First-principles data

| compound | symmetry | method | high-frequency dielectric constant ε_∞ (r2SCAN) |
|---|---|---|---|
| Ca2Cd2P3 | C2/m | r2SCAN meta-GGA | 9.89 |
| BaLaAlO4 | P212121 | r2SCAN meta-GGA | 3.84 |
| CsMgI3 | P63/mmc | r2SCAN meta-GGA | 3.50 |
| InVO4 | I41/amd | r2SCAN meta-GGA | 4.44 |